formula & symmetry & system & functional & result \\
\hline
calcium zirconium selenide (Ca₆ZrSe₈) & Fm3̄m, #225 & +2.4% biaxial strain parallel to (111), zero out-of-plane strain & r2SCAN & mean nearest-neighbour distance 2.876 Å; smallest first-neighbour distance of zirconium 2.747 Å; longest Zr bond length in the first coordination shell 2.747 Å \\
wurtzite-derived zinc silicon nitride & - & shear strain of +1.8% between the [001] and [100] directions & r2SCAN & mean nearest-neighbour distance 1.812 Å; smallest first-neighbour distance of nitrogen 1.733 Å; longest N bond length in the first coordination shell 1.752 Å \\
Y₂S₂Se & Immm, #71 & shear strain of +4.5% between the [010] and [100] directions & r2SCAN & mean nearest-neighbour distance 2.754 Å; smallest first-neighbour distance of sulfur 2.725 Å; longest S bond length in the first coordination shell 2.728 Å \\
intermetallic LiCu₃ & Pm3̄m, #221 & shear strain of +2.4% between the [110] and [001] directions & r2SCAN & mean nearest-neighbour distance 2.514 Å; smallest first-neighbour distance of copper 2.514 Å; longest Cu bond length in the first coordination shell 2.557 Å \\